Calculations on monoclinic FeTaO4 (P2/c) with r²SCAN yield a shortest interatomic distance involving Fe of 1.975 angstrom.